DFT results

r2SCAN+rVV10 run on free-standing (-111) slab of monoclinic (P21/c) Hf0.5Zr0.5O2 with 6 cation layers, Hf and Zr in alternate planes, 2×1 cell, bare, doped with 2 La for Hf and 1 O vacancy per 88 Å² cell, dopants in the middle layers (remark: not checked against measurements) finished: mean Δ bond vector, doped vs undoped, cation layer 1 from the surface, symmetrized over both faces = 0.01 angstrom, mean Δ bond vector, doped vs undoped, cation layer 2 from the surface, symmetrized over both faces = 0.06 angstrom, mean Δ bond vector, doped vs undoped, cation layer 3 from the surface, symmetrized over both faces = 0.21 angstrom
r2SCAN ΔSCF on r2SCAN+rVV10 geometries run on clean (110) surface of GaAs, C atom (bonded to 3 H and N; C-N 1.45 Å; one of 6 alike) of intact adsorbed Sn(NMe2)4, coverage 0.74 per nm² (remark: its lab check passed, but had no case like this; partly dissociated, with a bond stretched by over 18%) finished: C 1s core ionization energy (relative to the vacuum level of the surface with no adsorbate, calibrated using one experimental peak) = 290.83 eV
DFT-LDA run on vacancy-compensated Pr-doped HfO2 (monoclinic, P21/c) with 12.5% Pr on cation sites and 3.12% vacancies on O sites, stress-free, one quasi-random Hf28Pr4O62 cell (remark: not checked against measurements; the polar phase is strongly distorted) finished: energy above the polar orthorhombic phase (Pca2_1) = -6.0 meV per formula unit
r2SCAN on HSE06 geometries run on AlN, zirconium–vacancy defect pair (Zr_Al–v_Al), charge +1, spin 3/2, about Cs symmetry, nucleus: Zr with 5 N at 1.96 to 2.93 Å, part of the defect, 4.45 Å from the atom with the most spin (remark: the ground state is unsure) finished: ⁹¹Zr quadrupole coupling constant CQ = -28.8 MHz, atomic spin population (Voronoi partitioning) = -0.005 electrons
r²SCAN run on zinc-blende GaP [F-43m], N on P's site next to O on P's site, charge +1, Cs symmetry, atom: the defect's N, with 4 Ga as neighbours finished: single-atom spring constant k_max along the stiffest direction with all other atoms clamped = 14.5 eV/Å², second-largest eigenvalue of the single-atom Hessian (all other atoms frozen) = 10.4 eV/Å², smallest eigenvalue of the on-site force-constant matrix with all other atoms held fixed = 8.98 eV/Å²
r²SCAN run on amorphous In-Ga-Zn-O (In:Ga:Zn = 3:1:1), In atom (bonded to 6 O at 2.13 to 2.24 Å), defect-free, quenched sample 8 (remark: such values missed their lab check, which had only other elements; a learned potential made the glass) finished: ¹¹⁵In nuclear quadrupole coupling constant (C_Q) = 159 MHz, ηQ = 0.14
RPBE//rev-vdW-DF2 run on reaction Ru(tmm)(CO)3* → Ru(CH2C(CH)CH2)(CO)3* + H* on Ru(0001) precovered with 7.5 CO per nm², 1.59 nm² cell, tmm: trimethylenemethane finished: transition-state level on the energy profile, with the gas-phase reactant as zero = 1.89 eV, transition-state destabilization relative to the clean surface, both energies referenced to the gas (positive = less stable) = 2.37 eV
PBEsol on HSE06 geometries run on 4H-SiC [P6_3mc], defect pair of carbon-site fluorine and silicon-site vanadium, 4H polytype, charge +2, spin 1, on the hexagonal site of C and the quasi-cubic site of Si, about C1 symmetry, nucleus: Si with 4 C at 1.87 to 1.90 Å, 3.14 Å from the atom with the most spin, mean of 2 alike finished: atomic spin population (Voronoi partitioning) = 0.013 electrons
PBEsol on HSE06 geometries run on rutile SnO2, tin-site osmium (Os_Sn), charge +3, spin 1/2, about D2h symmetry, nucleus: O with 3 Sn at 2.04 to 2.12 Å, 3.76 Å from the atom with the most spin, mean of 4 alike finished: isotropic hyperfine parameter a for ¹⁷O = -11.5 MHz, uniaxial hyperfine constant b of the oxygen-17 nucleus (A∥ = a + 2b) = -4.22 MHz, ¹⁷O NQCC = 6.99 MHz, atomic spin population (Voronoi partitioning) = 0.026 electrons
optB88-vdW//rev-vdW-DF2 run on SiHI2 on Si-terminated Mo3Si(110) with 5.9 I atoms per nm² preadsorbed, 1.35 nm² cell (remark: the same calculation in rev-vdW-DF2 missed its lab check on clean surfaces; the layer rearranges into a higher form than its reference, and a lower one may exist) finished: formation energy relative to HI(g), SiH4(g) and H2(g) = -1.02 eV
RPBE on r2SCAN geometries run on OsAl [Pm-3m], vacancy-mediated migration of hafnium, on Al's site, paired with a vacancy of Al (remark: not checked against measurements; in the lowest pair an atom of Os has filled the Al vacancy and left its own site empty) finished: vacancy–solute binding energy, positive for attraction = 0.17 eV
r2SCAN+rVV10//rev-vdW-DF2 run on the reaction Ir(C2H4)2(Cp)* + O* → Ir(C2H4)2* + cyclo[CH(O)CHCHCHCH]* on Ir(211) (remark: this method puts whole depositions too far uphill; an adsorbate's ring lies on the surface, and has nearly left its metal) finished: reaction energy with each species adsorbed separately = 0.08 eV
HSE06 on r2SCAN geometries run on amorphous In-Ga-Zn-O (In:Ga:Zn = 2:1:2), Ga atom (bonded to 5 O; to 4 O without the defect; 3.20 Å from the defect) at an O vacancy (charge 0; the missing O was bonded to 2 In and 1 Ga; nearest metals In at 1.5 Å, In at 2.0 Å, Ga at 2.1 Å, Ga at 3.2 Å and Zn at 3.4 Å) (remark: such values missed their lab check; a learned potential made the glass) finished: C_Q (e²qQ/h) of ⁷¹Ga = 17.6 MHz
r2SCAN-D4//ωB97X-D3(BJ) run on gas-phase reaction SiHCl3 + PH3 → PH2SiHCl2 + HCl (remark: the same calculation in ωB97M-V missed its lab check on activation energies) finished: enthalpy barrier at 298 K with respect to the free reactants on the singlet potential energy surface = 142.0 kJ mol⁻¹
r2SCAN+rVV10 run on Sr-substituted, O-deficient nonpolar orthorhombic HfO2 (Pbcn), with Sr on 3.12% of the cation sites, compensating vacancies on 1.56% and uncompensated vacancies on 1.56% of the O sites, stress-free, one quasi-random Hf31SrO62 cell finished: unit-cell volume per cation site = 36.31 Å^3
RPBE run on Ti-site Ni at the (113) twin boundary in the C54 phase of TiSi2, one solute atom per 0.72 nm², with a the shortest axis and c the longest (remark: not checked against measurements) finished: lowest segregation energy, referenced to a substitutional site in bulk TiSi2 (negative values favour segregation) = -1.66 eV
LAK on r2SCAN geometries run on amorphous In-Ga-Zn-O (In:Ga:Zn = 1:4:1), Ga atom (with a share of the trapped electrons; neighbours O at 1.87, 1.89 and 2.09 Å; nearest metal Zn at 2.47 Å; 1.49 Å from the defect) at an O vacancy (charge 0; the missing O was bonded to 1 In, 2 Ga and 1 Zn; nearest metals Ga at 1.5 Å, Zn at 1.7 Å, Ga at 2.3 Å, In at 2.3 Å and Ga at 3.5 Å) (remark: such values missed their lab check; a learned potential made the glass; the sign means little, as η is near 1) finished: C_Q (e²qQ/h) of ⁷¹Ga = -27.5 MHz, ηQ = 0.99
DD-PBE0 on HSE06 geometries run on MgO [Fm-3m], Ga on Mg's site next to Ti on Mg's site, charge -1, spin 1, about C2v symmetry, nucleus: Ti with 6 O at 2.16 to 2.28 Å, part of the defect and with the most spin (remark: not checked against measurements) finished: CQ(⁴⁷Ti) = -43.8 MHz
HSE run on α-Al2O3 [R-3c], hafnium–vacancy defect pair (Hf_Al–v_O), charge -1, spin 1, about C1 symmetry (remark: the ground state is unsure) finished: net spin magnetization summed over all Al sites = 0.52 electrons, net spin magnetization summed over all Hf sites = 0.97 electrons, net spin magnetization summed over all O sites = 0.51 electrons
r²SCAN run on amorphous In-Ga-Zn-O (In:Ga:Zn = 1:3:6), O atom (bonded to 2 Ga and 1 Zn; 3.24 Å from the defect) at an O vacancy holding one H (charge +1; as H on metal; the missing O was bonded to 1 Ga and 3 Zn; nearest metals Zn at 1.6 Å, Ga at 2.3 Å, Zn at 2.5 Å, Ga at 3.0 Å and Zn at 3.2 Å) (remark: not checked against measurements; a learned potential made the glass; without the cell's charged background, about 0.2 eV higher per unit of positive charge; with the core hole its sign may differ) finished: initial-state O 1s core-level binding energy shift relative to the O average in the defect-free film = 0.08 eV, defect-induced initial-state shift in the O 1s binding energy of the same atom = 0.22 eV
HSE06 on r2SCAN geometries run on rhodium interstitial in amorphous Y2Si2O7, charge +1, mean over cells (remark: not checked against measurements; a learned potential made the glass) finished: activation barrier for moving 10 Å from the ground-state site = 2.74 eV
r2SCAN+rVV10//rev-vdW-DF2 run on reaction Hf(CH3O)(MeCp)2(CH3)(NH2)* + H* → Hf(CH3O)(MeCp)2(NH2)* + CH4* on Hf/N-terminated HfN(100) (remark: this method puts whole depositions too far uphill) finished: reaction energy with each species adsorbed separately = -0.76 eV
r²SCAN run on amorphous InGaO_x (In/Ga = 1/5), Ga atom (bonded to 5 O at 1.86 to 2.03 Å), defect-free, quenched sample 4 (remark: such values missed their lab check; a learned potential made the glass) finished: C_Q (e²qQ/h) of ⁷¹Ga = -12.7 MHz, ηQ = 0.38
r2SCAN+rVV10 run on SH/H-terminated Ge(100)-(2×1), one SH and one H per dimer, with the SH groups all on one side of the row, etch step (*Ge)2(*GeH)Ge(SH) + HCl(g) → (*Ge)(*GeH)GeCl(SH) + *GeH (HCl breaking the Ge-Ge back bond), at a site where one Ge atom starts bonded to S at 2.26, Ge at 2.45, Ge at 2.46, Ge at 2.50 Å, 1.28 nm² cell finished: product-state length of the new Ge-Cl bond = 2.21 angstrom, product-state length of the new Ge-H bond = 1.53 angstrom
PBE0-D3(BJ)/SMD//B3LYP-D4 run on aqueous cleavage of the Ti-N bond of Ti(OOH)(OH)2-NHTi(OH)3 (a cluster model of titanium nitride in peroxide) by F⁻, 3 further explicit waters, etchant at 1 mol/L, a path on which the metal first binds the new group (remark: this method missed its lab check; includes the metal's uptake of water; the metal may hold too few waters; forms with a further bridge, which can be much lower, were left out) finished: relative Gibbs energy of the pre-reactive complex (25 °C, separated reactants as zero) = 10.3 kJ mol⁻¹, ΔG‡(TS1) vs. separated reactants (Ti–F formation, 25 °C) = 41.1 kJ mol⁻¹, free energy at 25 °C of the intermediate with the bond unbroken and a new non-aqua ligand on the metal centre, relative to the isolated reactants = -2.0 kJ mol⁻¹, ΔG‡(TS2) with respect to the separated reactants for Ti–N bond scission at 25 °C = 2.0 kJ mol⁻¹, free energy of the product complex with respect to the isolated reactants at 25 °C = -99.0 kJ mol⁻¹
r²SCAN run on Ta at the coherent interface of Rh(111) with Ru(0001), substituting for Rh 3.3 Å from the interface plane, one solute atom per 0.75 nm², matched at 1:1 surface cells, rotated by 0°, Ru strained by -0.6% and -0.6% (remark: not checked against measurements; an idealized interface, with no sites tried inside the Ru) finished: E_seg relative to a substitutional site in bulk Rh (negative if bound) = 0.18 eV
r2SCAN+rVV10 run on isolated slab with 6 metal-atom layers built from bulk antipolar Pbca Hf0.5Zr0.5O2 in the (001) orientation, indexed on a 10.0 × 5.2 × 5.1 Å cell, Hf and Zr in alternate planes, with 2 × (O replaced by NH) on each face per 53 Å² cell (remark: not checked against measurements) finished: deviation of the cation interplanar spacing d_1,2 from its bulk value (planes indexed from the surface, averaged over the two film surfaces) = -2.2 %, deviation of the cation interplanar spacing d_2,3 from its bulk value (planes indexed from the surface, averaged over the two film surfaces) = 0.3 %, deviation of the cation interplanar spacing d_3,4 from its bulk value (planes indexed from the surface, averaged over the two film surfaces) = 0.1 %
r2SCAN+rVV10 run on a-SiO2 terminated by OH at an areal density of 4.1 nm⁻², gain peak (mostly the O-C stretch of CH3 bonded to O; the lower in wavenumber of 2 such) in the infrared difference spectrum (after less before, reacting groups only, field normal to the surface, 20 cm-1 line width) of the step O-H* + Si(nPr)(OMe)3 → O-Si(OMe)3* + C3H8, 1.5 nm² cell (remark: not checked against measurements; one small patch, and a learned potential made the glass; the product may have lower forms) finished: ΔIIR gained per cell (equal-height single line) = 130 km/mol
HSE run on monoclinic HfO2 [P21/c], C on O's site next to Ta on Hf's site, charge +2, spin 1/2, on the O site with 3 Hf at a mean 2.08 Å, about C1 symmetry, nucleus: Ta with 6 O at 1.98 to 2.19 Å and 1 C at 2.05 Å, part of the defect, 2.05 Å from the atom with the most spin (remark: transition-metal guests' couplings missed their lab check; much of the isotropic part may be the PAW potential's error; the PAW potential made test molecules' isotropic parts too large; the orbital term is left out, and may be large; the isotropic part lacks core polarization; in a test radical the isotropic part was over 25% off the all-electron value) finished: smallest-magnitude principal value of the ¹⁸¹Ta hyperfine coupling tensor = -3.77 MHz, ¹⁸¹Ta principal hyperfine constant of second-largest magnitude = 8.81 MHz, ¹⁸¹Ta hyperfine tensor principal value of largest magnitude = -18.8 MHz
ωB97X-D3(BJ) run on gas-phase abstraction Rh(EtCp)(cod) + H → Rh(cyclo[C(CHCH3)CHCHCHCH])(cod) + H2, cod: 1,5-cyclooctadiene finished: length of the reacting C–H bond in the first reactant = 1.10 angstrom, BO_Mayer(C–H) of the reacting bond in reactant 1 = 0.93, net charge on the Rh atom in reactant 1 by Hirshfeld partitioning = 0.35 e, C Hirshfeld charge (reaction site, first reactant) = -0.07 e
ωB97M-V/SMD//B3LYP-D4 run on aqueous H2O2 oxidation of Si(OH)F2-CH2SiH3 at its Si-C bond (cluster model of SiC or SiCO), 3 further explicit waters, etchant at 1 mol/L, multistep oxidation (remark: this method missed its lab check; probably too high, as this functional overestimates saddles with a long O-O bond) finished: gas-phase electronic contribution to the activation free energy at 25 °C = 41.7 kJ mol⁻¹, solvation contribution to the Gibbs free energy of activation (implicit solvent, 25 °C) = 39.6 kJ mol⁻¹, zero-point component ΔE_ZPE of the Gibbs activation energy at 25 °C = 1.3 kJ mol⁻¹, thermal enthalpy part of the Gibbs energy barrier at 25 °C = -0.4 kJ mol⁻¹, entropic contribution (−TΔS‡) to the Gibbs free energy of activation at 25 °C = 53.1 kJ mol⁻¹
HSE06 on r2SCAN geometries run on amorphous In-Ga-Zn-O (In:Ga:Zn = 5:1:3), O atom (neighbours In at 2.08 Å (which has 4 O), In at 2.09 Å (5 O), In at 2.10 Å (6 O); 3.45 Å from the defect) at an O vacancy holding one H (charge 0; as H on metal; the missing O was bonded to 2 In and 2 Zn; nearest metals Zn at 2.0 Å, In at 2.1 Å, In at 2.1 Å, Zn at 3.2 Å and Zn at 3.5 Å) (remark: a learned potential made the glass; it may ionize in a larger cell; this form is never the stable one in HSE06) finished: site-projected s spin magnetisation (PAW sphere) = 0.006 electrons, np↑ − np↓ within the atomic PAW sphere = 0.042 electrons